First-principles data

According to r2SCAN meta-GGA, a neutral La vacancy defect (v_La) (site 2 of 2) in LaZnAl intermetallic (Imm2, No. 44) (24-atom host supercell, chemical potentials taken from the elemental phases) has a ΔE_f of 3.0 eV. According to r2SCAN meta-GGA, a neutral Ga vacancy (site 1 of 5) in Ga7AlSb8 (Pmm2) (32-atom cell, from the pure elements) has a ΔE_f of 2.4 eV.